Compound	System	Method	Remark	E<sub>FS</sub> − E(site⁰) − E(H<sub>2</sub>, gas) [eV]
near-interface oxygen vacancy in a-Al<sub>2</sub>O<sub>3</sub>/a-InGa<sub>3</sub>Zn<sub>2</sub>O<sub>8</sub>	0.4 Å into the amorphous Al2O3 from interface 2, total charge 0, reaction: among the atoms of the O vacancy + H2, a step that breaks Ga-H, Zn-O, Zn-O, O-Al and O-H and forms Ga-H, Zn-O, Zn-O, O-Al, Al-H, Al-O and Al-H	RPBE	one path at one site in one model; not checked against measurements	0.35
near-interface oxygen vacancy in a-ZrO<sub>2</sub>/a-Al<sub>2</sub>O<sub>3</sub>	0.1 Å into the amorphous Al2O3 from interface 1, total charge 0, reaction: the O vacancy + H2 → 2 H on its cations	RPBE	one path at one site in one model; the H2 is bound to the site; not checked against measurements	0.09
normal In-O bond near the interface of a-Al<sub>2</sub>O<sub>3</sub> on a-In<sub>3</sub>GaZn<sub>2</sub>O<sub>8</sub>	3.3 Å into the amorphous In3GaZn2O8 from interface 2, total charge 0, reaction: In-O + H2 → In-H + H-O	HSE	one path at one site in one model; the bonds that change differ from those named; an end point may not be fully relaxed; the path dips below its end; not checked against measurements	0.59
normal Zn-O bond near the interface of a-HfO<sub>2</sub> on a-InGaZnO<sub>4</sub>	0.4 Å into the amorphous HfO2 from interface 1, total charge 0, reaction: Zn-O + H2 → Zn-H + H-O	r²SCAN	one path at one site in one model; the products have a lower arrangement; not checked against measurements	1.84
a regular Zn-O bond near the interface of amorphous HfO2 on amorphous InGa3Zn2O8	0.3 Å into the amorphous HfO2 from interface 1, total charge 0, reaction: Zn-O + H2 → Zn-H + H-O	r²SCAN	one path at one site in one model; the bonds that change differ from those named; the end differs between HSE06 and r2SCAN; not checked against measurements	0.60
an O vacancy near the interface of orthorhombic Hf0.5Zr0.5O2(100) on amorphous SiO2	1.8 Å into the orthorhombic Hf0.5Zr0.5O2 from interface 1, total charge 0, reaction: the O vacancy + H2 → 2 H on its cations	HISS	one path at one site in one model; an end point may not be fully relaxed; the path dips below its end; not checked against measurements	-1.13
near-interface oxygen vacancy in a-HfO<sub>2</sub>/a-SiO<sub>2</sub>	2.0 Å into the amorphous HfO2 from interface 1, total charge 0, reaction: among the atoms of the O vacancy + H2, a step that breaks Hf-H, Hf-O, Hf-H, Hf-O, Hf-O and Hf-H and forms Hf-O, Hf-H, Hf-O, Hf-O, Hf-O, Hf-O, Hf-H, Hf-H and O-Si	r²SCAN	one path at one site in one model; may include a change elsewhere in the stack; not checked against measurements	-0.99
an O vacancy near the interface of amorphous SiO2 on amorphous InGaZnO4	3.1 Å into the amorphous InGaZnO4 from interface 2, total charge 0, reaction: the O vacancy + H2 → 2 H on its cations	RPBE	one path at one site in one model; an end point may not be fully relaxed; the path dips below its end; not checked against measurements	0.87